Computed values

[HSE06] periclase (magnesia), Fe substitutional on Mg, charge 0, spin 2, about C2h symmetry, nucleus: Mg with 6 O at 2.09 to 2.10 Å, 4.22 Å from the atom with the most spin, mean of 2 alike (remark: the isotropic part lacks core polarization): smallest-magnitude principal value of the ²⁵Mg hyperfine tensor = -0.33 MHz, principal value of A(²⁵Mg) with the second-largest magnitude = -0.34 MHz, ²⁵Mg HFC principal component A_ii (largest in magnitude) = -0.62 MHz